amorphous InGaZnO4 of low density (5.53 g/cm³), Ga atom (bonded to 4 O; 3.43 Å from the defect) at an O vacancy holding one H (charge +1; as H on metal; the missing O was bonded to 4 In; nearest metals In at 2.2 Å, In at 2.3 Å, In at 2.5 Å, In at 2.5 Å and Ga at 3.5 Å) by LAK on r2SCAN geometries (remark: such values missed their lab check; a learned potential made the glass; the sign means little, as η is near 1) => ⁷¹Ga C_Q 12.4 MHz